Computed values

When Cr2FePt9 intermetallic (P4/mmm) is calculated with HSE06, the total magnetic moment per atom is 1.1 μ_B/atom.